Simulation summary

Task: estimate the PBEsol result for the (10-10) facet of HfZrC2 (No. 166) (5.7 Å film).
Answer: γ_surf 4.06 J m⁻²

Q: What does PBEsol give for the (110) facet of Fe2CoNi (No. 123) (8.1 Å film)?
A: The γ_surf is 2.23 J m⁻².

Q: What does PET-OMAD-S (machine-learned potential) give for the (11-20) facet of Ti2CN (No. 166) (4.5 Å film)?
A: The γ_surf is 3.69 J m⁻².

Task: estimate the PBE+D3(BJ) result for the (0001) surface of Li3Al2 (R-3m) (18.8 Å film) (remark: doubtful: it includes the strain energy of another functional's geometry).
Answer: γ_surf 2.16 J m⁻²

Task: estimate the r2SCAN result for the (111) facet of δ-titanium hydride (12.8 Å film) (remark: doubtful: it includes the strain energy of another functional's geometry).
Answer: γ_surf 1.37 J m⁻²

Task: estimate the PBE result for the (100) facet of MnP-type platinum silicide (11.2 Å film) (remark: doubtful: it includes the strain energy of another functional's geometry).
Answer: γ_surf 1.51 J m⁻²

Q: What does r2SCAN give for the (110) surface of TiCrN2 (P4/mmm) (8.4 Å film) (remark: doubtful: it includes the strain energy of another functional's geometry)?
A: The γ_surf is 1.40 J m⁻².

Q: What does PBE give for the (0001) facet of RuCo2 (No. 164) (12.5 Å film)?
A: The γ_surf is 2.32 J m⁻².

Task: estimate the rSCAN result for the (100) facet of PbFCl-type barium hydride chloride (6.6 Å film) (remark: doubtful: it includes the strain energy of another functional's geometry).
Answer: γ_surf 0.51 J m⁻²

Q: What does PBEsol give for the (110) facet of NiCuSe2S2 (No. 10) (5.8 Å film)?
A: The γ_surf is 0.27 J m⁻².

Task: estimate the PBEsol result for the (010) surface of Cu2PdSn (P21/m) (4.4 Å film).
Answer: γ_surf 1.15 J m⁻²

Q: What does LDA give for the (010) surface of CdZn2SSe2 (Cm) (8.1 Å film) (remark: doubtful: it includes the strain energy of another functional's geometry)?
A: The γ_surf is 0.55 J m⁻².

Task: estimate the PBE result for the (100) surface of Si3CGe2 (Imm2) (7.2 Å film) (remark: doubtful: it includes the strain energy of another functional's geometry).
Answer: γ_surf 0.99 J m⁻²

Q: What does MACE-MPA-0 (machine-learned potential) give for the (010) facet of hafnium oxide (HfO2) (No. 29) (5.0 Å film)?
A: The γ_surf is 1.44 J m⁻².

Q: What does PBE give for the (0001) facet of TiW4 (No. 166) (4.6 Å film)?
A: The γ_surf is 3.29 J m⁻².

Task: estimate the PBE result for the (100) facet of NiZrP2 (No. 129) (3.6 Å film).
Answer: γ_surf 1.38 J m⁻²